Formula; Symmetry; Theory; Remark; Net magnetic moment [μB/atom]
ScZrGe; Pnma; r²SCAN; -; 0.6
Mn2OF5; P1; HSE06; -; 0.0
Mn1 O3 Rb2; C2/c, #15; r2SCAN+U; -; 0.0
TmSbTe; P4/nmm; GGA-PBE; 4f moments left out; 0.0